Calculated properties

Q: What does PET-OMAD-S+D3(BJ) (machine-learned potential) give for BeCu₂GeTe₄ (space group I-4, tetragonal)?
A: The bulk modulus K is 63 GPa.